GaY3S6 (Cmc2_1) (at T = 300 K) was studied in r2SCAN, where its frequency at which the normalised accumulated lattice thermal conductivity reaches 50% equals 46 cm-1 and its frequency at which the normalised accumulated lattice thermal conductivity reaches 90% equals 103 cm-1.
Hole transport in La2Te2S (Cmc2_1) was studied in r2SCAN with spin–orbit coupling, where its thermoelectric power at 300 K and a carrier density of 1e+18 cm⁻³ equals 560 μV/K, its thermoelectric power at 300 K and a carrier density of 1e+19 cm⁻³ equals 364 μV/K, its thermoelectric power at 300 K and a carrier density of 1e+20 cm⁻³ equals 188 μV/K and its thermoelectric power at 300 K and a carrier density of 1e+21 cm⁻³ equals 63 μV/K.
Mo2BiAgO8 (I-4) was studied in r2SCAN, where its dω_max/dP equals 1.4 cm-1/GPa, its mode gamma of the highest-energy phonon equals 0.15, its minimum of −∂ln ωi/∂ln V over modes with ωi ≥ 50 cm-1 equals -0.93 and its bulk modulus B equals 89 GPa.
Within r2SCAN with spin–orbit coupling, n-type conduction in copper diphosphide (P2_1/c) (remark: The undoped crystal's own electrons and holes change the coefficient by 10 μV/K or more up to 10¹⁸ per cm³ at 900 K, and the second set's often at heavier doping and lower temperature too. Those values hang on the gap, and on giving electrons and holes the same relaxation time. r2SCAN usually makes a gap too narrow. HSE06 gives these bands a gap of 1.52 eV) is found to have a peak thermoelectric power factor per relaxation time at 300 K of 9.5 ×10¹⁰ W/(m K² s), a peak thermoelectric power factor per relaxation time at 600 K of 35 ×10¹⁰ W/(m K² s) and a peak thermoelectric power factor per relaxation time at 900 K of 70 ×10¹⁰ W/(m K² s).